Simulation summary

r²SCAN+rVV10 gives triclinic Cs₂CrP₂ (space group P-1) a net spin moment of 0.00 Bohr magnetons per atom.
r2SCAN meta-GGA gives cubic Fe₈N₇ (space group F-43m) a mass density of 5.11 g cm⁻³, an E_coh per atom of 4.75 eV/atom and a DOS at the Fermi level of 0.174 per eV per atom.
r²SCAN+rVV10 predicts that tetragonal Ba₂Bi (space group I4/mmm) has an E_form of -1.01 eV/atom.
HSE06 hybrid DFT gives vacancy-ordered double perovskite Rb₂HfBr₆ (space group Fm-3m) a calculated VBM–CBM gap of 4.27 eV.
r2SCAN meta-GGA gives rhombohedral V₂CN (space group R-3m) a cell volume per atom of 8.8 Å³ per atom.
r²SCAN+rVV10 gives dolomite-type BaSn(BO₃)₂ an E_form of -2.66 eV/atom.
r²SCAN+D4 predicts that rhombohedral (Se₃S₃)(Cl₂)₃ (space group R3) has an E_form of -0.03 eV/atom.
r²SCAN+rVV10 gives Cu2CdSnTe4 (space group I-4) a net spin moment of 0.00 Bohr magnetons per atom.
r2SCAN meta-GGA gives monoclinic CeMg₈Zn (space group C2/m) a largest atomic magnetic moment of 0.74 Bohr magnetons, a Js of 0.05 T, a spin polarization ratio at the Fermi energy (absolute value) of 21 % and a ferromagnetic stabilization energy relative to the lowest competing magnetic order of 9 meV per magnetic atom.
HSE06 hybrid DFT gives rhombohedral CoFe₂CrO₆ (space group R3) an E_form of -1.76 eV/atom.
r2SCAN meta-GGA predicts that monoclinic BeBO₂F (space group P2₁) has a net spin moment of 0.00 Bohr magnetons per atom.
r2SCAN meta-GGA predicts that monoclinic WNi₂Ir₂ (space group C2/m) has a cell volume per atom of 13.1 Å³ per atom.